{"compound": "CaBa", "space_group": "No. 129", "method": "DFT (LDA)", "remark": "doubtful: it includes the strain energy of another functional's geometry", "enthalpy of formation [eV per atom]": 0.11}
{"compound": "AuPt2Fe", "space_group": "No. 123", "method": "DFT-PBEsol", "enthalpy of formation [eV per atom]": -0.11}
{"compound": "Ga3PAsSb", "space_group": "No. 8", "method": "revTPSS", "remark": "doubtful: it includes the strain energy of another functional's geometry", "enthalpy of formation [eV per atom]": -0.20}
{"compound": "SnMgCd8S2Te4Se4", "space_group": "No. 10", "method": "MS-B86bl", "remark": "doubtful: it includes the strain energy of another functional's geometry", "enthalpy of formation [eV per atom]": -0.41}
{"compound": "KRb5Br6", "space_group": "Cm", "method": "r²SCAN+D4", "enthalpy of formation [eV per atom]": -2.09}
{"compound": "Rb2MgFeH6", "space_group": "P-3m1", "method": "r²SCAN+rVV10", "enthalpy of formation [eV per atom]": -0.30}
{"compound": "SnZnRhIr", "space_group": "No. 216", "method": "DFT-r2SCAN", "enthalpy of formation [eV per atom]": -0.35}
{"compound": "Al3Cu2IrY3", "space_group": "No. 189", "method": "SevenNet-0 (machine-learned potential)", "enthalpy of formation [eV per atom]": -0.63}